DFT results

H_i in a-In-Ga-Zn-O (In:Ga:Zn = 1:1:4), 156-atom supercell, sample 4, E_F at the CBM, referenced to ½H2; HSE06 (remark: a learned potential made the glass; the activation energy is too high, to judge by measurements); lowest formation energy plus long-range migration barrier (charge +1) 0.24 eV
H_i defect in amorphous In-Ga oxide, cation ratio In:Ga = 1:2, 180-atom supercell, sample 7, E_F at the CBM, referenced to ½H2; HSE06 (relaxed in HSE06) (remark: a learned potential made the glass; the activation energy is too high, to judge by measurements); lowest formation energy plus long-range migration barrier (charge +1) 0.41 eV
H_i defect in amorphous Ga-Zn oxide, cation ratio Ga:Zn = 2:1, 168-atom supercell, sample 7, E_F at the CBM, referenced to ½H2; HSE06 (relaxed in HSE06) (remark: a learned potential made the glass; the activation energy is too high, to judge by measurements); lowest formation energy plus long-range migration barrier (charge +1) 0.74 eV
H_i in a-In-Ga-Mg-O (In:Ga:Mg = 1:1:1), 154-atom supercell, sample 6, E_F at the CBM, referenced to ½H2; HSE06 (relaxed in HSE06) (remark: a learned potential made the glass; the activation energy is too high, to judge by measurements on In-Ga-Zn oxides); lowest formation energy plus long-range migration barrier (charge +1) 0.70 eV